Simulation summary

Formula	Symmetry	Case	Method	Result	observed
chalcopyrite zinc tin antimonide	-	element: Sb	a learned potential, harmonic, on a structure that the potential relaxed and DFT didn't	lowest Γ-point optical phonon frequency from a machine-learned potential (negative if imaginary) 46 cm^-1; highest Γ-point phonon frequency without LO-TO splitting (machine-learning potential) 211 cm^-1; MLIP-predicted frequency of the softest cell-doubling mode (negative for an unstable mode) 36 cm^-1; wavenumber of the largest imaginary mode from a machine-learned force field (written as negative, 0 if absent) 0 cm^-1; highest phonon frequency from a machine-learned interatomic potential 218 cm^-1; first moment of the normalised phonon DOS from a machine-learned potential 131 cm^-1	-
BaBiCuS3	P4/nmm	-	GGA-PBE	volume 24.4 A^3/atom	-
zinc-blende indium monophosphide	-	-	r2SCAN+rVV10	density 4.75 g/cm3; decomposition energy (negative if stable) -251 meV atom⁻¹; E_coh per atom 3.45 eV/atom	density = 4.81 g/cm³, cohesive energy = 630 kJ/mol (heats of formation)
CaSiI4	P2_1/m	-	HSE06 hybrid DFT	theoretical E_g 2.64 eV	-
LiBiSe2	R-3m	-	HSE06 hybrid DFT	theoretical E_g 1.54 eV	-
TiIr3B	Pm-3m	-	r2SCAN meta-GGA	ΔE_f -0.40 eV/atom	-
Ca4P2HI	R-3m	-	r2SCAN meta-GGA	density 2.83 g/cm3; decomposition energy (negative if stable) 77 meV atom⁻¹; E_coh per atom 3.64 eV/atom	-
TaC2O4	Cm	-	r2SCAN, of the electrons alone, at long wavelengths	birefringence 0.193; refr. index 1.978	-
Li2CdSiTe4	I-42m	-	HSE06 hybrid DFT	ΔE_f -0.64 eV/atom	-
KSbO2	C2/c	-	G0W0@r2SCAN	lowest direct QP gap from one-shot GW starting from r2SCAN 3.78 eV; direct QP gap minus fundamental QP gap (G_0W_0 from r2SCAN) 0.00 eV	-
Rb3CaLu2F11	Immm	-	a learned potential, on a structure that the potential relaxed and DFT didn't	V_MLIP (MLIP-relaxed geometry, not DFT-relaxed) 19.18 A^3/atom; energy of formation ΔE_f from a machine-learned interatomic potential at the geometry optimized with that potential rather than DFT -3.874 eV/atom; energy relative to competing phases from a machine-learning potential, on a geometry optimized with the potential but not with DFT 40 meV atom⁻¹	-
B2 CoGa	Pm-3m	-	r2SCAN meta-GGA	hyperbolic bandwidth 0.00 eV; chroma √(a*² + b*²) 6; perceptual lightness L* 74; a* (+ red, − green) 0.00; b* 6; plasma energy (minimum over polarisation directions) 3.57 eV	-